Formula  Symmetry  Method  Result
Pt3In7  Im-3m  PBEsol+SOC  ω_p 4.4 eV; rms electron speed at E_F 0.82 ×10⁶ m/s; logarithmic average phonon frequency ω_log 10 meV; ħω̄_2 12 meV; Eliashberg function moment 2∫ω α²F(ω) dω 36 meV²; phonon energy at 50% of the integrated e-ph coupling strength λ 10 meV
AuSn  Pnma  r²SCAN  ω_p 7.8 eV; rms electron speed at E_F 1.12 ×10⁶ m/s; N_↑(E_F) + N_↓(E_F) 0.41 per eV per atom; λ_ep 0.77; transport e-ph coupling strength (λ_tr) 0.78; energy below which phonons contribute 50% of the transport coupling constant λ_tr 6.8 meV
CaCu2Ge2  I4/mmm  r²SCAN  ω_p 6.0 eV; rms electron speed at E_F 0.90 ×10⁶ m/s; logarithmic average phonon frequency ω_log 15 meV; ħω̄_2 18 meV; Eliashberg function moment 2∫ω α²F(ω) dω 100 meV²; phonon energy at 50% of the integrated e-ph coupling strength λ 16 meV
rock-salt YAs  -  r²SCAN  ω_p 1.7 eV; rms electron speed at E_F 0.61 ×10⁶ m/s; logarithmic average phonon frequency ω_log 20 meV; ħω̄_2 22 meV; Eliashberg function moment 2∫ω α²F(ω) dω 45 meV²; phonon energy at 50% of the integrated e-ph coupling strength λ 22 meV
Hf2Ag  I4/mmm  r²SCAN  plasma energy ħω_p along a 3.8 eV; plasma frequency ω_p along c 3.4 eV
BaPt2Al5  Immm  PBEsol+SOC  plasma energy ħω_p along a 5.4 eV; ω_p (E ∥ b) 3.6 eV; plasma frequency ω_p along c 4.3 eV
NdMgPt  P-62m  r²SCAN  ω_p 3.5 eV; rms electron speed at E_F 0.34 ×10⁶ m/s; logarithmic average phonon frequency ω_log 9.7 meV; ħω̄_2 12 meV; Eliashberg function moment 2∫ω α²F(ω) dω 120 meV²; phonon energy at 50% of the integrated e-ph coupling strength λ 10 meV
SrLaRu2Ge2  P4mm  r²SCAN  ω_p 2.5 eV; rms electron speed at E_F 0.28 ×10⁶ m/s; N_↑(E_F) + N_↓(E_F) 0.73 per eV per atom; λ_ep 0.40; transport e-ph coupling strength (λ_tr) 0.44; energy below which phonons contribute 50% of the transport coupling constant λ_tr 13 meV
Y4Sb3Te  Pmmm  PBEsol+SOC  plasma energy ħω_p along a 3.6 eV; ω_p (E ∥ b) 3.6 eV; plasma frequency ω_p along c 3.5 eV
WPt  Pmma  PBEsol+SOC  ω_p 4.8 eV; rms electron speed at E_F 0.43 ×10⁶ m/s; N_↑(E_F) + N_↓(E_F) 0.72 per eV per atom; λ_ep 0.39; transport e-ph coupling strength (λ_tr) 0.44; energy below which phonons contribute 50% of the transport coupling constant λ_tr 18 meV
TmCu2Ge2  I4/mmm  r²SCAN  plasma energy ħω_p along a 4.9 eV; plasma frequency ω_p along c 4.2 eV
Ca2Cu5Al5  Pmmm  r²SCAN  ω_p 5.2 eV; rms electron speed at E_F 0.67 ×10⁶ m/s; logarithmic average phonon frequency ω_log 20 meV; ħω̄_2 24 meV; Eliashberg function moment 2∫ω α²F(ω) dω 190 meV²; phonon energy at 50% of the integrated e-ph coupling strength λ 21 meV